Computed values

When an N atom (bonded to 3 Si at 1.72 to 1.79 Å; 5.7 Å into the amorphous Si3N4 from the interface at the Ga face (0001) of GaN) in a stack of polar-oriented GaN with Si3N4 overlayers is calculated with PBEsol ΔSCF on HSE06 geometries (remark: atoms' shifts narrowly missed their lab check; one small model of the interface; includes this model's interface dipole), the N 1s binding energy shift relative to the average inside the GaN layer is 0.30 eV, the N 1s XPS shift (initial-state part, referenced to the average peak position inside the GaN) is -0.41 eV and the final-state part of the N 1s CLS (vs. GaN interior mean) is 0.71 eV. We ran PBEsol on the point defect Co_Al in CuAl (C2/m, monoclinic) (Al(4i) site with dNN = 2.50 Å (to Cu), cell angle β = 125°) (remark: not checked against measurements) and found that its relative formation energy of Co (most stable site = 0) under extreme Cu-rich conditions, at which a native defect forms at no energy cost is 2.16 eV, its relative formation energy of Co (most stable site = 0) under extreme Al-rich conditions, at which a native defect forms at no energy cost is 3.09 eV and its formation energy relative to the most stable Co site, at the midpoint of the chemical potential range is 2.62 eV. We ran DLPNO-CCSD(T)/CBS//B3LYP-D4 plus ωB97M-V/SMD solvation on HF + GeHF(SiH3)2 → GeHF2(SiH3) + SiH4 (in water) (in pure water, 1 M undissociated molecules, continuum solvation only) (remark: checked against only a few measurements; the continuum hydrates HF too weakly) and found that its ΔrG(25 °C) is -48.7 kJ/mol. When the etch step *HfBr2 + HBr(g) → *HfBr2-Br + H (on 1 O) (HBr splitting its H-Br bond; once the site has reacted with 2 HBr) on pristine monoclinic HfO2(001) (1.06 nm² surface cell) is calculated with HSE06-D3(BJ)//r²SCAN+rVV10 (remark: not checked against measurements; the surface is metastable, as it has a lower form), the intrinsic activation energy (relative to the adsorbed reactant) is 0.04 eV, the transition-state energy vs. reactants at infinite separation is -0.35 eV and the overall activation barrier (maximum energy increase from any state to a subsequent one) is 0.04 eV. When the reaction RuCp2 → C10H9Ru* + H* (by C-H scission; RuCp2 = bis(cyclopentadienyl)ruthenium) at a full inhibitor layer of butylphosphonic acid (bound by BuPO3H2 → PC4H10O3* + ½ H2; 5.4 per nm²), less one molecule per cell, on clean (111) surface of copper (1.48 nm² supercell) is calculated with optB88-vdW//r²SCAN+rVV10 (remark: not checked against measurements; a higher saddle may lie on the way; an unconfirmed saddle; the inhibitors move aside, over an unknown barrier; the reference layer relaxed to a lower form), the ETS − E(separated reactants) is 3.40 eV, the Ea from the adsorbed state is 4.03 eV and the shift of the transition-state energy by the inhibitor, inhibited less uninhibited surface, each at its best site is 3.00 eV. When the surface reaction SiI3OCH(CH2N(CH3)2)(CH3)(ads) → dmap(ads) + SiI3(ads) on NiSi2(111) (Si termination) (dmap: 1-dimethylamino-2-propoxide) is calculated with harmonic transition-state theory on rev-vdW-DF2 (remark: this method missed its lab check on barriers; only an estimate, as no saddle converged), the log10 k_fwd (s⁻¹) at 200 °C is 12.4, the log10 k_fwd (s⁻¹) at 300 °C is 12.5, the log10 k_fwd (s⁻¹) at 400 °C is 12.6, the log10 of the reverse reaction rate per site in s⁻¹ at unit coverages and 300 °C is 3.0 and the reactive sticking coefficient at 300 °C (log10) is 0.0. When a pair of neutral P and Re atoms in vacuum (head-on impact, CM-frame energies, lowest electronic state obtained) is calculated with scalar-relativistic Hartree-Fock (remark: not checked against measurements; lacks spin-orbit coupling, which matters here), the distance of closest approach r0 at E = 1 eV is 1.933 angstrom, the distance of closest approach r0 at E = 3 eV is 1.789 angstrom, the distance of closest approach r0 at E = 10 eV is 1.565 angstrom, the distance of closest approach r0 at E = 30 eV is 1.335 angstrom, the distance of closest approach r0 at E = 100 eV is 1.055 angstrom and the distance of closest approach r0 at E = 300 eV is 0.813 angstrom. When an O atom (neighbours Ga at 1.84 Å (which has 3 O), Ga at 1.93 Å (5 O), Zn at 2.10 Å (4 O), Zn at 2.17 Å (4 O); 2.33 Å from the defect) at an O vacancy (charge +1; the missing O was bonded to 1 Ga and 3 Zn; nearest metals Ga at 1.7 Å, Zn at 1.9 Å, Zn at 2.5 Å, Zn at 2.7 Å and Ga at 3.2 Å) in amorphous Ga-Zn oxide (Ga:Zn = 1:5) is calculated with r2SCAN (remark: not checked against measurements; a learned potential made the glass; this form is never the stable one in HSE06), the ¹⁷O a_iso is -58.2 MHz, the smallest-magnitude principal value of the ¹⁷O hyperfine tensor is -44.8 MHz, the principal ¹⁷O hyperfine coupling constant of intermediate magnitude is -45.1 MHz and the principal ¹⁷O hyperfine coupling constant of largest magnitude is -84.8 MHz. When a short-circuited W(110)/Hf0.5Zr0.5O2(001)/W(110) capacitor with a polar Pca2_1 film (8 cation planes thick, ordered alloy, bcc W strained to fit the film, abrupt single-domain model, polarization counted from cubic fluorite, with 1/2 O removed and 1/2 F added for each outermost cation at its top interface, polarized toward the top interface) is calculated with LDA on r²SCAN+rVV10 geometries (remark: the same calculation in HSE06 missed its lab check), the φBn at the interface where P points from the electrode into the film is 1.34 eV, the Φn (P pointing toward the interface) is 1.40 eV, the Φp (P pointing away from the interface) is 2.66 eV and the hole barrier Φh at the interface with positive bound polarization charge is 2.59 eV. When the reactant complex of the gas-phase protolysis ScBr3 + CH3OH → Sc(CH3O)Br2 + HBr (singlet) is calculated with PW6B95-D3(BJ)//ωB97X-D3(BJ) (remark: not checked against measurements), the ΔH_298 with respect to the isolated reactants is -134.0 kJ/mol. When a layer of adsorbed CH on Si/Ti-terminated C54-phase TiSi2(131) (lattice parameters a < b < c) (surface cell area 1.11 nm²) is calculated with optB88-vdW//rev-vdW-DF2 (remark: not checked against measurements), the mean reaction energy per adsorbate for forming the adlayer from CH4(g) and H2(g), at 0.9 nm⁻² is 0.72 eV, the mean reaction energy per adsorbate for forming the adlayer from CH4(g) and H2(g), at 3.6 nm⁻² is 0.81 eV, the mean reaction energy per adsorbate for forming the adlayer from CH4(g) and H2(g), at 5.4 nm⁻² is 0.89 eV, the mean reaction energy per adsorbate for forming the adlayer from CH4(g) and H2(g), at 7.2 nm⁻² is 0.96 eV and the mean reaction energy per adsorbate for forming the adlayer from CH4(g) and H2(g), at 9.0 nm⁻² is 1.08 eV. When the aqueous cleavage of the Si-N bond of Si(OH)3-NHSiH3 (a cluster model of silicon nitride) by H3PO4 (3 further explicit waters, etchant at 1 mol/L, associative path) is calculated with ωB97M-V/SMD//B3LYP-D4 (remark: this method missed its lab check; the change with temperature is unreliable; ωB97M-V's Si-N barriers are far below those from measured etch rates), the ΔG‡(80 °C, largest rise from reactants or any earlier minimum) is 55.2 kJ/mol, the log10 of the reaction rate per bond in 1/s from the Eyring equation at 80 °C with 1 M etchant is 4.7, the ΔG‡(160 °C, largest rise from reactants or any earlier minimum) is 73.6 kJ/mol and the log10 of the reaction rate per bond in 1/s from the Eyring equation at 160 °C with 1 M etchant is 4.1. When In solute atom at the Σ9 (221) symmetric tilt grain boundary about the [1-10] axis in body-centred cubic Mo (Mo-site substitution, d = 1.1 Å from the GB plane, GB area per solute 0.89 nm²) is calculated with r2SCAN (remark: this method missed its lab check), the energy change on moving the solute from a substitutional site in bulk Mo to the segregation site is -0.58 eV. When a pair of neutral Mo and Bi atoms in vacuum (bismuth projectile, molybdenum target at rest, energies in the laboratory system, classical scattering by the repulsive branch of the lowest state identified) is calculated with scalar-relativistic r²SCAN (remark: not checked against measurements), the Sn at 318 eV is 812 eV Å², the Sn at 953 eV is 1540 eV Å², the Sn at 3178 eV is 2910 eV Å² and the Sn at 9534 eV is 4860 eV Å². When the H_i–B_Si center in hafnon (hafnium silicate) (charge 0, C1 symmetry, local vibrational mode: the 4th highest of 4, shared by the defect's B and H, in a phonon gap) is calculated with r2SCAN, the kinetic energy distribution (KED) fraction for the B atom in the defect is 0.41, the fraction of the mode's kinetic energy on an O atom 1.39 Å from the defect's B (larger fraction of 2 such atoms) is 0.13, the kinetic energy distribution (KED) fraction for the H atom in the defect is 0.12, the modal KE fraction (O neighbour, 1.41 Å from defect B) is 0.08, the KE(O)/KE(mode) for O at 1.39 Å from defect B (lower ratio of 2 such atoms) is 0.08 and the modal KE fraction (O neighbour, 0.97 Å from defect H) is 0.06. We ran HSE06 on the Vac_Zn–Al_Zn center in IGZO (P2/m, monoclinic) (Ga and Zn ordered in rows, charge 0, spin 1/2, about C1 symmetry, nucleus: Al with 5 O at 1.81 to 1.98 Å, part of the defect, 4.08 Å from the atom with the most spin) (remark: this charge is never the stable one) and found that its ²⁷Al nuclear quadrupole coupling constant (NQCC) is 3.50 MHz, its electric field gradient asymmetry parameter is 0.26 and its spin-up minus spin-down electron count in the atom's Voronoi cell is 0.000 electrons. When B interstitial within a freestanding 2H-MoSe2 monolayer is calculated with r²SCAN+rVV10 (remark: not checked against measurements), the binding energy of the free neutral atom to the sheet (positive if bound) is 3.51 eV. When B on Ge's site next to a vacancy of Si in zinc-blende SiGe (F-43m) (an ordered alloy, charge -1, spin 1, about C3v symmetry, nucleus: Si with 4 Ge at 2.40 to 2.42 Å, 2.42 Å from the atom with the most spin, mean of 6 alike) is calculated with DD-PBE0 on HSE06 geometries (remark: the ground state is unsure), the spin-up minus spin-down electron count in the atom's Voronoi cell is 0.059 electrons. We ran HSE06 on a vacant N site near the interface of Si3N4 on both polar faces of Al0.25Ga0.75N (in Al0.25Ga0.75N, 5.8 Å from interface 2 (Al0.25Ga0.75N (000-1), N face, against Si3N4), 2 Al + 2 Ga neighbours) (remark: one site in one model; this method missed its lab check) and found that its effective U for charge state +2 is 0.04 eV and its effective U for charge state +1 is 2.78 eV. When Al2NiSc (Cmcm, orthorhombic) ((010) single crystal, transport along [100], fully diffuse surface scattering (p = 0)) is calculated with r²SCAN + a Boltzmann size-effect model (remark: not checked against measurements; its bulk resistivity comes from a calculation that missed its lab check), the resistivity of a 5 nm wide square wire at 295 K is 26.7 μΩ·cm, the resistivity of a 10 nm wide square wire at 295 K is 18.9 μΩ·cm and the resistivity of a 20 nm wide square wire at 295 K is 14.9 μΩ·cm. We ran rev-vdW-DF2 on SiH(NMe2)3 adsorbed on bare RuAl(110) (intact molecule, surface coverage 1.00 nm^-2) (remark: the same calculation in r2SCAN+rVV10 missed its lab check; at best metastable, as a reacted form is lower in r2SCAN+rVV10) and found that its adsorbate binding energy Eb (more negative = stronger binding) is -1.43 eV. When a vacant O site with 2 additional H near the a-SiO2/a-InGaZnO4 interface (model #2) (in the amorphous InGaZnO4, 3.2 Å away from interface 1) is calculated with HISS (remark: one site in one model; one charge is only metastable; the glass itself may hold the carrier; the passivant doesn't stay bonded at the defect; the defect moves or rebonds away from this site; includes a wider rearrangement of the stack; an unsure charge correction; its depth differs with its charge; the same calculation in HSE06 missed its lab check), the thermodynamic charge-state transition energy (+4/+3) measured from the valence band top of amorphous InGaZnO4 is 3.92 eV. When 1,3-diisopropylimidazol-2-ylidene adsorbed on bare Ru(0001) (1.01 nm² cell) is calculated with r²SCAN+rVV10 (remark: crowded by its periodic images), the dipole moment change per cell upon adsorption (positive end outward = positive) is 1.07 e Å, the ΔΦ is -1.95 eV, the zero-point energy correction to the adsorption energy is -0.09 eV and the harmonic adsorption entropy at 250 °C and 1 bar is -227 J/(mol K). When a pair of neutral Al and Pd atoms in vacuum (lowest state identified, spin-unrestricted SCF) is calculated with scalar-relativistic r²SCAN, the net number of unpaired spins at a separation of 0.2 Å is 1, the net number of unpaired spins at a separation of 0.25 Å is 1, the net number of unpaired spins at a separation of 0.3 Å is 1, the net number of unpaired spins at a separation of 0.35 Å is 3, the net number of unpaired spins at a separation of 0.4 Å is 3 and the net number of unpaired spins at a separation of 0.45 Å is 3.